Calculated properties

According to RPBE, rutile germanium dioxide (remark: doubtful: it includes the strain energy of another functional's geometry) has an energy relative to the Pbcn phase of -41.34 meV/atom.
At the DFT (r2SCAN) level, rutile (titanium dioxide) (remark: doubtful: it includes the strain energy of another functional's geometry) shows an energy relative to the Pbcn phase of 4.15 meV/atom.